Simulation summary

r²SCAN with HSE06 band edges gives V on Ta's site in AgTaS3 in Cmcm a transition level above valence band (0/-1) of 0.22 eV and a transition level below conduction band (0/-1) of 0.17 eV.
r²SCAN with HSE06 band edges gives the Cl<sub>O</sub> defect in O3 Se1 Sr1 in P2<sub>1</sub>/m, #11 (Wyck. 2e, frac. coords [0.83, 0.25, 0.89]) a transition level above valence band (+1/0) of 2.96 eV, a transition level below conduction band (+1/0) of 2.18 eV, a transition level above valence band (0/-1) of 3.13 eV and a transition level below conduction band (0/-1) of 2.02 eV.
DD-RSH-CAM gives O vacancy in Ba6SnNb4O18 in R-3m (site 18h at 0.16 0.84 0.53) (remark: further charges may be stable) a transition level above valence band (+2/+1) of 4.23 eV, a transition level below conduction band (+2/+1) of 1.62 eV, a transition level above valence band (+1/0) of 4.89 eV and a transition level below conduction band (+1/0) of 0.96 eV.
r²SCAN with HSE06 band edges gives the S<sub>N</sub> defect in B1 Ca3 N3 in P4/mmm, #123 (crystallographic site 1c, frac. coords. [0.5, 0.5, 0]) a transition level above valence band (+1/0) of 1.30 eV and a transition level below conduction band (+1/0) of 0.02 eV.
HSE06 gives the F<sub>O</sub>-V<sub>La</sub> complex in A-La<sub>2</sub>O<sub>3</sub> (remark: F_O–v_La can rearrange into a lower defect) a transition level above valence band (-2/-3) of 5.23 eV, a transition level below conduction band (-2/-3) of 0.08 eV, a transition level above valence band (-3/-4) of 5.25 eV and a transition level below conduction band (-3/-4) of 0.06 eV.
r²SCAN+rVV10 with HSE06 band edges gives the O<sub>S</sub> defect in Ge2 P2 S6 in Pc, #7 (at (0.2, 0.07, 0.34), Wyckoff 2a) a transition level above valence band (+2/0) of 0.41 eV, a transition level below conduction band (+2/0) of 2.48 eV, a transition level above valence band (0/-2) of 2.19 eV and a transition level below conduction band (0/-2) of 0.70 eV.
HSE06 predicts that In vacancy in chalcopyrite AgInS2 in I-42d (remark: further charges may be stable) has a transition level above valence band (+3/+2) of 0.14 eV, a transition level below conduction band (+3/+2) of 1.39 eV, a transition level above valence band (+2/+1) of 0.17 eV, a transition level below conduction band (+2/+1) of 1.36 eV, a transition level above valence band (+1/-1) of 0.72 eV and a transition level below conduction band (+1/-1) of 0.81 eV.
HSE06 gives the V<sub>Ge</sub> defect in Ge2 N6 Sr5 in C2/c, #15 a transition level above valence band (0/-1) of 2.24 eV and a transition level below conduction band (0/-1) of 0.26 eV.